Calculated properties

HSE06 run on amorphous HfO2, Co on Hf's site, mean over sites (remark: this method missed its lab check; a learned potential made the glass) finished: vertical transition level (-1 → -2) relative to the valence band maximum = 3.26 eV, vertical CTL (-1 → -2) depth from the CBM = 2.35 eV